Simulation summary

LuAgSi (space group P-62m), electrons
functional: HSE06 with spin–orbit coupling
highest power factor normalised by the relaxation time at 300 K: 1.7 ×10¹⁰ W/(m K² s)
highest power factor normalised by the relaxation time at 600 K: 3.9 ×10¹⁰ W/(m K² s)
highest power factor normalised by the relaxation time at 900 K: 7.5 ×10¹⁰ W/(m K² s)

Ba3Mn2TaO9 (space group C2/m)
functional: DFT-HSE06
high-frequency dielectric constant: 7.22
refractive index (RI): 2.69
birefringence: 0.873
electronic zero-frequency reflectivity R(0): 0.209
electronic dipole polarizability: 31.1 Å³ per formula unit